According to DFT-r2SCAN, Cu3 O16 P4 Sn1 (Pm, #6) has a hole effective mass along [010] of 1.1 m₀ and a hole effective mass m$_h$* normal to the (001) plane of 4.3 m₀.
At the DFT-r2SCAN level, O14 P2 Sr2 Te2 Zn3 (P2$_1$/c, #14) shows a hole effective mass along [010] of 6.0 m₀ and a hole eff. mass (a direction) of 12 m₀.
At the r²SCAN+rVV10 level, Ag1 La2 Na1 Se4 (P2/m, #10) shows a hole mass 18° off the bc-plane normal of 0.57 m₀, a hole effective mass along [010] of 0.61 m₀ and a hole mass 18° off the c-axis of 0.78 m₀.
At the r²SCAN+rVV10 level, Cd3 Mn2 Te5 (I-4m2, #119) shows a valence-band hole effective mass within the ab plane of 1.3 m₀ and a hole eff. mass (c direction) of 1.3 m₀.
At the DFT-r2SCAN level, Cs1 F7 Rh2 (C2/c, #15) shows a hole mass 5° off the bc-plane normal of 5.4 m₀ and a hole mass 5° off the c-axis of 43 m₀.
According to r²SCAN+rVV10, Cl3 F2 Rb2 Sb1 (P-1, #2) has a m$_h$* (6° from b) of 2.7 m₀ and a hole mass 6° off the bc-plane normal of 4.0 m₀.
According to r²SCAN+U, Ba2 F11 Mn2 (P3$_2$, #145) has a hole eff. mass (c direction) of 15 m₀.
According to DFT-r2SCAN, Al1 K5 O22 W6 (C2, #5) has an effective mass of holes at 20° to the a-axis of 26 m₀ and a hole effective mass along [010] of 29 m₀.
At the DFT-r2SCAN level, Co1 Li2 Rh1 Sn2 Ti2 (P-4m2, #115) shows a valence-band hole effective mass within the ab plane of 1.3 m₀ and a hole eff. mass (c direction) of 3.6 m₀.
At the r²SCAN+rVV10 level, erbium iodide (C2/m, #12) shows a hole effective mass at 17° from the c* axis of 0.67 m₀, an effective mass of holes at 17° to the a-axis of 1.7 m₀ and a hole effective mass along [010] of 3.6 m₀.
At the r²SCAN+U+rVV10 level, Br4 Cd1 Mn1 (P2/m, #10) shows a hole effective mass along [010] of 0.61 m₀, a hole mass 9° off the c-axis of 10 m₀ and a hole mass 9° off the bc-plane normal of 14 m₀.
At the DFT-r2SCAN level, Al4 Ca1 S7 (Pmn2$_1$, #31) shows a hole eff. mass (c direction) of 1.6 m₀, a hole eff. mass (a direction) of 4.7 m₀ and a hole effective mass along [010] of 5.0 m₀.